PBEsol predicts that HfSeH2 (space group Pmn21) has a bulk modulus B0 of 112 GPa.
PBEsol gives ordered ZrIn₀.₅Al₀.₅ (space group #123) a bulk modulus B0 of 107 GPa.
PBEsol gives CuGa3P2Se2 (space group P-4m2) a bulk modulus B0 of 77 GPa.
PET-OMat-S (machine-learned potential) predicts that ordered Ga₀.₇₅Al₀.₂₅As₀.₂₅Sb₀.₇₅ (space group #25) has a bulk modulus B0 of 49 GPa.
PBEsol predicts that W2GeSi3 (space group Cm) has a bulk modulus B0 of 222 GPa.
HSEsol+SOC gives SrHOBr (space group P63mc) a bulk modulus B0 of 38 GPa.
SevenNet-l3i5 (machine-learned potential) gives La₂LiO₆Ru (space group #12) (remark: not the ground state) a bulk modulus B0 of 92 GPa.
PBEsol predicts that Ag₂Li₂P₂Sr (space group #166) has a bulk modulus B0 of 62 GPa.